formula & space group & theory & reflectivity at 450 nm [%] & reflectivity at 550 nm [%] & reflectivity at 633 nm [%] & reflectivity at 650 nm [%] \\
\hline
tetragonal Sr$_4$YZn$_5$ & P4/mmm & r2SCAN meta-GGA & 56 & 54 & 56 & 56 \\
hexagonal Y$_3$Mg$_3$PtCuAu & P$\bar{6}$ & r2SCAN meta-GGA & 55 & 61 & 63 & 63 \\
trigonal ordered Hf$_{0.5}$Ti$_{1.5}$N & P$\bar{3}$m1 & r2SCAN meta-GGA & 44 & 48 & 49 & 49 \\
Pt4Ag & I4/mmm & r2SCAN meta-GGA & 64 & 73 & 73 & 74 \\
rhombohedral CaScTe$_2$ & R$\bar{3}$m & r2SCAN+rVV10 & 24 & 19 & 16 & 16 \\
Nb2V3Si & P63/mmc & r2SCAN meta-GGA & 58 & 58 & 63 & 63 \\
Zr6Tl2H & Fm-3m & r2SCAN meta-GGA & 48 & 55 & 55 & 55 \\
tetragonal BaMgZnSn$_2$ & I$\bar{4}$m2 & r2SCAN meta-GGA & 52 & 56 & 52 & 51 \\
orthorhombic TiRu$_6$Ga$_5$ & Cmmm & r2SCAN meta-GGA & 48 & 43 & 36 & 36 \\
TaMoMn4 & F-43m & r2SCAN meta-GGA & 55 & 56 & 58 & 58 \\
hexagonal Y$_3$Mg$_3$Rh$_2$Cu & P$\bar{6}$2m & r2SCAN meta-GGA & 59 & 60 & 59 & 58 \\
hexagonal YMg$_5$ & P$\bar{6}$2m & r2SCAN meta-GGA & 73 & 71 & 66 & 66 \\
tetragonal FePd$_2$Zn & P4/mmm & r2SCAN meta-GGA & 57 & 53 & 57 & 58 \\
monoclinic Ca$_4$Ag$_2$Au$_5$ & P2/m & r2SCAN meta-GGA & 52 & 57 & 56 & 56 \\
tetragonal SrIn$_2$Ga & P4/nmm & r2SCAN meta-GGA & 65 & 61 & 64 & 64 \\
tetragonal SrAu$_2$Zn$_2$ & I4/mmm & r2SCAN meta-GGA & 73 & 69 & 73 & 73 \\
rhombohedral FePd$_2$Ag & R3m & r2SCAN meta-GGA & 53 & 57 & 60 & 61 \\
orthorhombic BaCoAl$_4$ & Pmma & r2SCAN meta-GGA & 49 & 50 & 49 & 49 \\
MgRuBi & P4/nmm & r2SCAN meta-GGA & 37 & 37 & 42 & 44 \\
tetragonal LaScPt$_2$Cu & I$\bar{4}$m2 & r2SCAN meta-GGA & 42 & 44 & 45 & 45 \\
hexagonal Mg$_3$Ir & P6$_3$/mmc & r2SCAN meta-GGA & 57 & 59 & 54 & 54 \\
WCo2RuP4 & P-6m2 & r2SCAN meta-GGA & 47 & 49 & 55 & 57 \\
orthorhombic Ag$_3$F & Pmm2 & r2SCAN meta-GGA & 34 & 65 & 74 & 74 \\
Sc4MgRh2Ga & R-3m & r2SCAN meta-GGA & 41 & 34 & 37 & 39 \\
orthorhombic CaMg$_2$Rh & Cmcm & r2SCAN meta-GGA & 57 & 61 & 62 & 63 \\
tetragonal CaRhIrGa$_2$ & P4/nmm & r2SCAN meta-GGA & 58 & 61 & 62 & 62 \\
LaAu7Ga5 & Imm2 & r2SCAN meta-GGA & 65 & 73 & 75 & 76 \\
cubic MnAgAu$_2$ & Fm$\bar{3}$m & r2SCAN meta-GGA & 55 & 65 & 72 & 73 \\
cubic SrCaAgGe & F$\bar{4}$3m & r2SCAN meta-GGA & 53 & 50 & 56 & 56 \\
rhombohedral Ba$_3$Mg$_2$Ag$_7$ & R$\bar{3}$m & r2SCAN meta-GGA & 66 & 72 & 72 & 72 \\
monoclinic Ti$_2$Ta$_2$C$_3$ & C2/m & r2SCAN meta-GGA & 46 & 49 & 50 & 50 \\
tetragonal MgIn$_2$Ge & P4/mmm & r2SCAN meta-GGA & 83 & 81 & 81 & 82 \\